Simulation summary

Q: What does ωB97M-V without VV10//ωB97X-D3(BJ) give for gaseous Cu(NEtMe) (name: (ethylmethylamido)copper) (remark: not checked against measurements)?
A: The isotropic static electronic polarizability is 11.9 Å3.

Task: estimate the PBEsol ΔSCF on r²SCAN+rVV10 geometries result for a Si atom (in CH3Si; bonded to C, and to 2 Ru and Al of the surface) of reacted SiMeCl3 (split into CH3Si (on Al and Ru) and 3 × Cl (on Al and Ru)) on bare RuAl(110) surface (coverage 1.00 per nm²) (remark: its lab check passed, but had no case like this; other products may be lower).
Answer: Si 2p3/2 XPS peak position on a Fermi-referenced binding-energy scale calibrated with one measured line 99.60 eV

Task: estimate the r²SCAN+rVV10 result for a surface Hf atom (bonded to 6 O, and to F of the adsorbate; 1.2 Å below the adsorbate-free surface's top heavy atom; one of 3 alike) beside reacted MoF6 (split into F5Mo (on Hf and O) and F (on Hf)) on pristine monoclinic HfO2(-111) (coverage 0.76 per nm²) (remark: other products may be lower).
Answer: shortest Hf–O bond 2.05 Å, longest Hf–O bond length 2.30 Å and bond length between surface Hf and adsorbate F 2.14 Å

Task: estimate the transition-state theory on r²SCAN+rVV10 result for the reaction [C6H13S]* + Hf(NMe2)4 → NMe2* + [C6H13S]Hf(NMe2)3 (Hf(NMe2)4 = tetrakis(dimethylamido)hafnium) at a full inhibitor layer of hexanethiol (bound by HexSH → C6H13S* + ½ H2; 6.1 per nm²) on bare W(110) (1.48 nm² cell, gas at 10 Pa) (remark: not checked against measurements; from a constrained structure, not a true saddle; with estimated vibrations).
Answer: log10 A (s⁻¹), reaction from the adsorbed state, 250 °C 8.5 and log10 of the first-order rate constant for reaction of the adsorbed species, in s⁻¹, at 250 °C -99.1

Q: What does BEEF-vdW on rescaled rev-vdW-DF2 geometries give for B substituting for one Co atom 1.9 Å beneath the (0001) surface of ferromagnetic Co (remark: the same calculation in rev-vdW-DF2 missed its lab check on pure metals)?
A: The substitutional formation energy E_f (μ_B from gaseous BH3 minus 3/2 H2, μ_Co from ferromagnetic solid Co) is 0.28 eV and the E_segr from a like site at 4.0 Å depth to this site (negative if exothermic) is 0.07 eV.

Task: estimate the rev-vdW-DF2 result for the reaction CNH2* → CNH* + H* on Si-terminated MnP-type RhSi(011) (axes b < a < c).
Answer: nitrogen-hydrogen distance in the activated complex (bond being broken) 1.52 Å, ν_imag of the transition state (magnitude, slab frozen) 917 1/cm, Bader charge on the adsorbate in the transition state (net) -0.64 e and ΔZPE‡ (forward) -0.23 eV

Task: estimate the harmonic transition-state theory on RPBE//rev-vdW-DF2 result for splitting of MoO2(C2H5)F* into co-products MoO2F* and C2H5* on the (110) face of molybdenum.
Answer: log10 of the rate constant of the forward reaction in s⁻¹ at 200 °C 8.4, log10 of the rate constant of the forward reaction in s⁻¹ at 300 °C 9.1, log10 of the rate constant of the forward reaction in s⁻¹ at 400 °C 9.6 and log10 kb (s⁻¹ per site, unit coverages) at 300 °C 4.8

Q: What does r²SCAN + Boltzmann transport with a constant mean free path give for ScCuSi (P-62m) (r2SCAN structure) (remark: this method missed its lab check; the bands' parts of the mean Hall coefficient nearly cancel, so unequal scattering could change even its sign; so anisotropic that a polycrystal's value can lie far from the mean)?
A: The ordinary Hall effect (OHE) coefficient in a weak a-axis magnetic field at 295 K (negative for electrons) is -10.1 ×10⁻¹⁰ m³/C, the weak-field ordinary Hall constant at 295 K for a c-axis field (positive if hole-like) is 20.3 ×10⁻¹⁰ m³/C and the 295 K ordinary Hall coeff. (low field, avg. over directions, − for electrons, + for holes) is 0.063 ×10⁻¹⁰ m³/C.

Task: estimate the HSE06 on r²SCAN geometries result for an In atom (bonded to 6 O; 2.78 Å from the defect) at interstitial H (charge -1; as a hydroxyl; nearest metals Ga at 2.7 Å, In at 2.8 Å, In at 2.8 Å, Zn at 2.9 Å and In at 2.9 Å) in amorphous InGaZnO4 (remark: such values missed their lab check, which had only other elements; a learned potential made the glass; it may ionize in a larger cell; metals trap two of the electrons, and in HSE06 such forms are almost never as stable as charge +1).
Answer: ¹¹⁵In nuclear quadrupole coupling constant (C_Q) 146 MHz

Task: estimate the PBE0-D3(BJ)//ωB97X-D3(BJ) result for gaseous NbFCl⁻ (triplet, anion of: chlorofluoroniobium) (remark: the singlet is spin-contaminated, so the true gap is probably about twice this; a ground state's spin is unsure).
Answer: triplet-to-singlet electronic energy change 0.22 eV

Q: What does r²SCAN + T-matrix and Boltzmann transport give for As_i in sapphire (aluminum oxide) (charge +3, no free-carrier scattering, 1e20 defects/cm³) (remark: this method missed its lab check on dopants that give free carriers; the defect's scattering is probably a little low)?
A: The mode-averaged phonon-defect scattering rate at 2 THz with only the interatomic force constants (IFCs) perturbed is 1.4 ns⁻¹, the mode-averaged phonon-defect scattering rate at 3 THz with only the interatomic force constants (IFCs) perturbed is 7.3 ns⁻¹, the mode-averaged phonon-defect scattering rate at 4 THz with only the interatomic force constants (IFCs) perturbed is 29 ns⁻¹, the mode-averaged phonon-defect scattering rate at 6 THz with only the interatomic force constants (IFCs) perturbed is 310 ns⁻¹, the mode-averaged phonon-defect scattering rate at 8 THz with only the interatomic force constants (IFCs) perturbed is 330 ns⁻¹ and the mode-averaged phonon-defect scattering rate at 12 THz with only the interatomic force constants (IFCs) perturbed is 280 ns⁻¹.

Q: What does HSE06 on r²SCAN geometries give for an added Cd atom in a-SiCN:H (H content 39 at.%) (charge +2, Fermi level at mid-gap, mean over cells' lowest sites) (remark: not checked against measurements; the glass is a bond-switching model; the glass settled further in some cells)?
A: The dissolution energy with respect to a free Cd atom is 2.45 eV.